{"compound": "HZO", "space_group": "#88", "system": "+0.5% uniaxial strain along [001]", "method": "DFT (PBE)", "average strain perpendicular to the loading direction [%]": -0.047}
{"compound": "CdSnS2", "space_group": "P4mm", "method": "HSEsol", "computed band-gap energy [eV]": 0.00}